Calculated properties

We ran DFT-r2SCAN on LaGdCl6 (R3) and found that its E_form is -2.62 eV atom⁻¹. We ran r2SCAN+rVV10 on Os3Pr2 (No. 71) and found that its E_form is -0.06 eV atom⁻¹. We ran rev-vdW-DF2 on Ga6SnO10F2 (Cm) and found that its E_form is -2.02 eV atom⁻¹. When ZrGe2Te4 (No. 65) is calculated with r2SCAN+rVV10, the E_form is -0.44 eV atom⁻¹.